Computed values

| Compound | Case | Method | Remark | Result |
|---|---|---|---|---|
| bare TiN(100) slab | inhibitor layer of tris(dimethylamino)(methyl)silane (bound by SiMe(NMe2)3 → SiC7H20N3* + ½ H2), 1.78 nm² cell | optB88-vdW//r2SCAN+rVV10 | r2SCAN+rVV10 missed its lab check on layers' densities and losses; its electronic state is in doubt; this layer may not form | reaction energy per added molecule (from 0 to 0.6 per nm²) -0.81 eV |
| clean c-TaN(100), distorted | inhibitor layer of 3-hexyne (bound by hexyne → C6H9* + ½ H2), 1.54 nm² cell | optB88-vdW//r2SCAN+rVV10 | r2SCAN+rVV10 missed its lab check on layers' densities and losses; its electronic state is in doubt | reaction energy per added molecule (from 0 to 0.6 per nm²) -2.19 eV |
| clean Pt(111) | inhibitor layer of butylphosphonic acid (bound by BuPO3H2 → PC4H10O3* + ½ H2), 1.67 nm² cell | RPBE//r2SCAN+rVV10 | r2SCAN+rVV10 missed its lab check on layers' densities and losses; this form may be reached only by further steps | reaction energy per added molecule (from 0 to 0.6 per nm²) 0.94 eV |
| amorphous HfO₂ with 6.7 OH/nm² | inhibitor layer of dichlorodimethylsilane (bound by SiMe2Cl2 + H* → SiC2H6Cl* + HCl), 1.19 nm² cell | r2SCAN+rVV10 | this method missed its lab check on layers' densities and losses; one patch of a glass that a learned potential made | reaction energy per added molecule (from 0 to 0.8 per nm²) -0.65 eV |
| bare Rh(111) | inhibitor layer of butanethiol (bound by BuSH → C4H9S* + ½ H2), 0.99 nm² cell | rev-vdW-DF2//r2SCAN+rVV10 | r2SCAN+rVV10 missed its lab check on layers' densities and losses; its electronic state is in doubt | reaction energy per added molecule (from 0 to 1 per nm²) -2.20 eV |